Calculated properties

According to r2SCAN+D4, rhombohedral InAu$_{2}$Ba (R$\bar{3}$m) has a density of states within about 0.4 eV of the Fermi level of 0.517 states/eV per atom.